Simulation summary

With GGA-PBEsol, we obtain for Sc3Ir3Co3AlIn2 [Imm2] a bulk modulus B of 175 GPa.
Calculations on YSnN₂ [R3̄m, #166] with PET-OMat-S (machine-learned potential) yield a bulk modulus B of 135 GPa.